Calculated properties

According to DFT-HSE06, SiGe₅ (P2₁/m, No. 11) has a computed band-gap energy of 0.91 eV.
According to DFT-HSE06, Be₂Cd₃SSe₄ (I-4m2, No. 119) (-3% biaxial strain in the (001) plane) has a computed band-gap energy of 1.87 eV.
At the DFT (LDA) level, Hf₃VTe₈ (R-3m, No. 166) (remark: doubtful) shows a total magnetic moment per atom of 0.11 Bohr magnetons per atom.
According to PBEsol+DMFT, Ni₃Cu₂Al (C2/m, No. 12) has a largest lasting magnetic moment of any d shell in the paramagnetic regime of 0.073 μ_B, a largest unscreened (instantaneous) d-shell local moment of 0.966 μ_B and a quasiparticle mass renormalisation of 1.342.